Computed values

compound & symmetry & theory & energy of mixing ΔE$_{mix}$ (reference states: MoN and VN, both in space group P$\bar{6}$m2) [meV/atom] \\
\hline
VMo3N4 & P-6m2 & RPA@r²SCAN & -13.16 \\